DFT results

Ta4Mn3Fe [Pmmm] by SCAN+rVV10 -> magnetic moment per atom 0.1 Bohr magnetons per atom
rhombohedral ZnCN₂ [R3̄m, no. 166] by BEEF-vdW -> onset of the high-absorption region (α ≥ 10/μm) 3.932 eV, reflectance (589 nm) 16.56 %, refractive index at a wavelength of 589 nm 2.372, Im(ñ) at 589 nm 0.000, refractive index at a wavelength of 193 nm 2.014, Im(ñ) at 193 nm 1.160